TiN by PBE => DOS within ~0.2 eV of E_F 0.423 states/eV per atom, Fermi velocity averaged over the Fermi surface 7.048 10⁵ m/s
InBSb₂ (space group P3m1), biaxially strained by -0.8% in the (112̄0) plane by PBEsol (remark: doubtful: the k-mesh, or the interpolation on it, may be too coarse) => DOS within ~0.2 eV of E_F 0.259 states/eV per atom